With PBEsol+U+V (U and V by linear response), we obtain for FePS4 (C2/m) (element: Fe) a largest atomic magnetic moment from PBEsol+U+V of 3.76 μB. Calculations on CaFeO2 (calcium iron oxide) (I41/amd) (element: Fe) with PBEsol+U+V (U and V by linear response) yield a largest atomic magnetic moment from PBEsol+U+V of 3.39 μB. With PBEsol+U+V (U and V by linear response), we obtain for MnVO4 (manganese vanadium oxide) (I41md) (element: V) a largest atomic magnetic moment from PBEsol+U+V of 2.80 μB. With PBEsol+U+V (U and V by linear response), we obtain for RbAg2FeV2O8 (P-3) a largest atomic magnetic moment from PBEsol+U+V of 3.98 μB. Calculations on CoS2O7 (C2) with PBEsol+U+V (U and V by linear response) yield a largest atomic magnetic moment from PBEsol+U+V of 2.66 μB. With PBEsol+U+V (U and V by linear response), we obtain for RaBaFe4O8 (radium barium iron oxide) (P312) (element: Fe) a largest atomic magnetic moment from PBEsol+U+V of 3.56 μB. With PBEsol+U+V (U and V by linear response), we obtain for NaMnAs (sodium manganese arsenide) (P4/nmm) (element: Mn) a largest atomic magnetic moment from PBEsol+U+V of 4.27 μB. Calculations on MoIBr2 (Cmcm) (element: Mo) with PBEsol+U+V (U and V by linear response) yield a largest atomic magnetic moment from PBEsol+U+V of 2.24 μB. Calculations on Co2Mn3F10 (cobalt manganese fluoride) (C2/m) (element: Mn) with PBEsol+U+V (U and V by linear response) yield a largest atomic magnetic moment from PBEsol+U+V of 4.23 μB. With PBEsol+U+V (U and V by linear response), we obtain for V2F5 (C2/c) (element: V) a largest atomic magnetic moment from PBEsol+U+V of 2.22 μB. Calculations on CoFeF6 (P2/m) (element: Co) with PBEsol+U+V (U and V by linear response) yield a largest atomic magnetic moment from PBEsol+U+V of 3.95 μB. Calculations on Mn2O3 (manganese oxide) (C2/c) (element: Mn) with PBEsol+U+V (U and V by linear response) yield a largest atomic magnetic moment from PBEsol+U+V of 3.51 μB.